Formula; Space group; System; Theory; Result
tetragonal B2NRh2Sr; I4/mmm; V_B×, 30-atom host supercell; HISS; density of states within about 0.4 eV of the Fermi level 0.231 states/eV per atom
Hf4SbAs2P; P-6m2; In substituting for Sb, 1 in 4; HSE06; density of states within about 0.4 eV of the Fermi level 0.304 states/eV per atom
orthorhombic MoN2Zr; Pnma; O_N (next to 3 Mo and 3 Zr), 1 of 16 replaced; LDA; density of states within about 0.4 eV of the Fermi level 0.318 states/eV per atom
quadruple perovskite Cu3Fe4O12Y; Im-3; V_Fe×, 40-atom host supercell; r²SCAN; "density of states within about 0.4 eV of the Fermi level 0.242 states/eV per atom; spin polarisation near the Fermi level -17.94 %; net spin moment of the cell 21.34 μB; largest spin moment on one atom 3.732 μB"